DFT results

According to r2SCAN+rVV10, the band of the antisymmetric deformation of SiH3 bonded to Sn (2 modes per cell) at the reacting site after the step SiH4(g) → SiH3* + H* (at the two atoms of one dimer (bare Si and bare Sn)) on clean Si(001)-(2×1) surface (2.4 nm² cell) (remark: the product may have lower forms) has a harmonic vibrational frequency (intensity-weighted average) of 937 cm-1 and a ν̃_harm with H replaced by ²H of 671 cm-1.
At the DD-RSH-CAM level, C substituting for O in ZnO shows a nearest-neighbour distance dNN of C (neighbour: O), charge +4 of 1.13 Å, a Δr(C) from the lattice site, q = +4 of 1.96 Å, a nearest-neighbour distance dNN of C (neighbour: O), charge +3 of 1.19 Å, a Δr(C) from the lattice site, q = +3 of 1.42 Å, a nearest-neighbour distance dNN of C (neighbour: O), charge +2 of 1.30 Å and a Δr(C) from the lattice site, q = +2 of 1.32 Å.
According to DFT (r2SCAN), an O atom (bonded to 1 In, 1 Ga and 1 Zn; 2.62 Å from the defect) at an O vacancy holding two H (charge 0; as two H on metals; the missing O was bonded to 2 Ga and 1 Zn; nearest metals Ga at 1.9 Å, Ga at 2.0 Å, Zn at 2.2 Å, Ga at 3.1 Å and Ga at 3.2 Å) in a-InGaZnO (In:Ga:Zn = 1:3:2) (remark: not checked against measurements; a learned potential made the glass; with the core hole its sign may differ) has an initial-state O 1s core-level shift (CLS) from the mean O binding energy in the defect-free film of -0.22 eV and an O 1s BE shift (initial state only, same atom, defective minus pristine) of -0.16 eV.
According to HSE06 (relaxed in HSE06), H_O (one H on an O site) in amorphous In-Ga-Zn oxide with In:Ga:Zn = 5:1:6 (remark: a learned potential made the glass; not checked against measurements; leaves out levels buried in the valence band; some of its traps are shallow in r2SCAN, and may ionise in a larger cell) has a standard deviation over sites of the occupied Kohn-Sham defect level, charge -1 of 0.21 eV.
At the ωB97M-V//ωB97X-D3(BJ) level, the gas-phase dissociative electron attachment e⁻ + AuCl(PH3) → AuCl⁻ + PH3 (remark: not checked against measurements) shows a 0 K thermochemical threshold energy of 0.24 eV.
According to HSE06 on r2SCAN+rVV10 geometries, vacancy-compensated Al-doped Hf0.5Zr0.5O2 (monoclinic, P21/c) with 6.25% Al on cation sites and 1.56% vacancies on O sites (clamped to the polar phase's (001) plane at -1% biaxial strain, in its own lowest orientation, one quasi-random Hf15Zr15Al2O63 cell) (remark: not checked against measurements) has an energy relative to the polar orthorhombic Pca2_1 film of -46.2 meV per formula unit.
At the r2SCAN-D4//ωB97X-D3(BJ) level, the gas-phase dissociative ionization e⁻ + Zr(OMe)3 → Zr(OMe)2 + OCH3⁺ (rearranged) + 2 e⁻ (remark: not checked against measurements; a ground state's spin is unsure) shows a 0 K thermochemical threshold energy of 12.47 eV.
According to r2SCAN+rVV10, Nb/N co-doped o-HfO2 (nonpolar Pbcn, Nb on 6.25% of cation sites, N on 3.12% of anion sites) (stress-free, one quasi-random Hf30Nb2O62N2 cell) has an effective coordination of N atoms of 2.3 and an average bond length of N of 1.965 Å.
According to scalar-relativistic r2SCAN, a pair of neutral Se atoms in vacuum (lowest electronic state found, spin-unrestricted) has a number of excess majority-spin electrons at a distance of 1.2 Å of 2, a number of excess majority-spin electrons at a distance of 1.3 Å of 2, a number of excess majority-spin electrons at a distance of 1.4 Å of 2, a number of excess majority-spin electrons at a distance of 1.5 Å of 2, a number of excess majority-spin electrons at a distance of 1.6 Å of 2 and a number of excess majority-spin electrons at a distance of 1.8 Å of 2.
According to r2SCAN+rVV10, SiH2I2 adsorbed on a full inhibitor layer of butanethiol (bound by BuSH → C4H9* + S* + ½ H2; 2.7 per nm²), less one molecule per cell, on clean (110) facet of W (1.48 nm² cell) (remark: not checked against measurements) has an adsorption energy for molecular (undissociated) adsorption, negative if favourable of -3.19 eV.
According to harmonic transition-state theory on RPBE//rev-vdW-DF2, the reaction AlH(acac)* → Al(acac)* + H* on Co(0001) (acac: acetylacetonate) has a log10 of the reverse rate constant in s⁻¹ at 300 °C, per site at unit coverages of 12.1.
According to r2SCAN+rVV10, wurtzite GaN with Ca on 12.5% of the cation sites and compensating vacancies on 4.17% of the N sites (stress-free, one quasi-random Ga42Ca6N46 cell, single domain) (remark: not checked against measurements; the gap is narrow, which makes responses unsure) has an elastic modulus C11 of 259 GPa, an elastic modulus C12 of 114 GPa, an elastic modulus C13 of 93 GPa, an elastic modulus C33 of 281 GPa and an elastic modulus C44 of 75 GPa.
According to PBEsol on HSE06 geometries, Ti substituting for Hf in ordered Hf0.5Zr0.5O2 (No. 7) (polar orthorhombic phase, Hf and Zr in alternate (001) planes, charge -2, spin 1, about C1 symmetry) has a total hafnium spin population of 0.07 electrons, a total oxygen spin population of 0.31 electrons, a total titanium spin population of 1.39 electrons and a total zirconium spin population of 0.23 electrons.
According to ωB97M-V//ωB97X-D3(BJ), the gas-phase reaction MoO2Br2 + Si(OSiH3)3 → MoO2Br + SiBr(OSiH3)3 (second reactant: a molecular model of an E′ centre, which is a threefold Si with an unpaired electron; surface modeled: silica) (remark: not checked against measurements; part of the path wasn't followed, so the barrier may be higher) has a transition-state enthalpy at 298 K (relative to the separated reactants, doublet path) of -10.9 kJ/mol.
At the HSE06 on r2SCAN geometries level, an O atom (bonded to 3 In and 1 Zn; to 4 In without the defect; 2.19 Å from the defect) at an O vacancy (charge +2; the missing O was bonded to 1 In and 3 Zn; nearest metals Zn at 2.0 Å, Zn at 2.2 Å, In at 2.4 Å, Zn at 2.7 Å and Zn at 3.3 Å) in indium zinc oxide (amorphous, 1 In per 2 Zn) (remark: such values missed their lab check; a learned potential made the glass; includes a lasting rearrangement of the glass) shows a C_Q (e²qQ/h) of ¹⁷O of -2.99 MHz.
At the PBE0-D3(BJ)/SMD//B3LYP-D4 with 12 explicit outer waters level, the aqueous equilibrium [Al(H2O)6]³⁺ + C6H6NO6³⁻ ⇌ [Al(C6H6NO6)(H2O)2] + 4 H2O (ligand, in any protonation state: nitrilotriacetate) (remark: the same calculation in ωB97M-V/SMD missed its lab check; the method's mean absolute error on like measurements is 2.2 log units) shows a base-10 logarithm of the binding constant K at 25 °C of 26.2.
At the optB86b-vdW on r2SCAN geometries level, Ti on Ta's site in Ta (Im-3m) (remark: not checked against measurements) shows an impurity formation energy of Ti with μ_Ti = E_bulk(Ti) of 0.19 eV.
According to PBEsol on r2SCAN geometries, an extra Al atom in amorphous SnO2 (charge +3, Fermi level at mid-gap, mean over cells' lowest sites) (remark: not checked against measurements; a learned potential made the glass) has an E_sol vs. bulk Al of -7.78 eV and a solution energy relative to an isolated Al atom of -11.59 eV.
At the RPBE//rev-vdW-DF2 level, the surface reaction CCN_ads → CN_ads + C_ads over Ru(10-15) (remark: not checked against measurements) shows a ΔrE for separately adsorbed species of -0.66 eV.
According to DFT (r2SCAN), W-substituted SnO2 (P42/mnm, 2.08% of the Sn sublattice, dopant concentration 5.7×10²⁰ cm⁻³) (periodic array of neutral dopants, at the undoped r2SCAN lattice, no spin-orbit coupling) (remark: the same calculation in HSE06 missed its lab check) has an EF − EV of 2.714 eV, an optical band gap widening of 1.055 eV, a m*_opt (electrons) of 0.351 m₀ and an unscreened plasma frequency of 1.50 eV.
At the hybrid DFT (HSE06) level, an O vacancy with added Cl near the interface of orthorhombic Hf0.5Zr0.5O2(100) on amorphous SiO2 (0.3 Å into the orthorhombic Hf0.5Zr0.5O2 from interface 1) (remark: one site in one model; includes a wider rearrangement of the stack; not checked against measurements) shows a binding energy Eb referenced to an isolated Cl atom, positive for a bound state, with the defect charge unchanged at +2 of -0.05 eV, a binding energy Eb referenced to an isolated Cl atom, positive for a bound state, with the defect charge unchanged at +1 of 3.86 eV, a binding energy Eb referenced to an isolated Cl atom, positive for a bound state, with the defect charge unchanged at 0 of 1.71 eV, a binding energy Eb referenced to an isolated Cl atom, positive for a bound state, with the defect charge unchanged at -1 of 2.86 eV, a binding energy (positive if bound) relative to a free Cl atom (Fermi level at mid-gap of orthorhombic Hf0.5Zr0.5O2) of 2.00 eV and a binding energy (positive if bound) relative to a free Cl atom (Fermi level at the CBM of orthorhombic Hf0.5Zr0.5O2) of 2.34 eV.
According to rev-vdW-DF2, the elementary step cyclo[CH2CHCHCHCHCHCHCH]* ⟶ cyclo[CCHCH2CHCHCHCHCH]* + H* on the Al-terminated (001) facet of θ-phase CuAl2 (remark: this method missed its lab check; the surface itself rearranges) has a forward barrier Ea,fwd, referenced to the adsorbed reactant of 1.63 eV.
At the r2SCAN on r2SCAN+rVV10 geometries level, a C atom (in CH3In; bonded to 3 H and In) of reacted InMe3 (split into CH3In (on Ni and Si) and 2 × CH3 (on Si)) on bare, unpassivated NiSi(010) (space group No. 62, Pnma setting, b shortest) (coverage 0.89 per nm²) (remark: the thin slab distorts; the surface is metastable, as it has a lower form; other products may be lower) shows a Bader charge on C in the ground state of -0.39 e, a Bader atomic charge q(C) in the core-hole final state, hole charge counted of -1.16 e and a screening electrons gained by the adsorbate with the core hole (Bader count, which overstates charge transfer) of 0.79.
According to r2SCAN ΔSCF, a Ga atom (neighbours O at 1.88, 1.89, 1.92 and 2.00 Å; H at 1.70 Å; nearest metal Zn at 3.02 Å; 1.7 Å from the defect) at an O vacancy holding one H (charge -1; as H on metal; the missing O was bonded to 2 In and 2 Ga; nearest metals In at 2.0 Å, In at 2.3 Å, Ga at 2.3 Å, Ga at 2.3 Å and In at 2.9 Å) in a-InGaZnO (In:Ga:Zn = 3:2:1) (remark: not checked against measurements; a learned potential made the glass; it may ionize in a larger cell; metals trap two of the electrons, and in HSE06 such forms are almost never as stable as charge +1; without the cell's charged background, about 0.2 eV higher per unit of positive charge) has a ΔEB(Ga 2p) with respect to the pristine-film Ga average of 0.37 eV.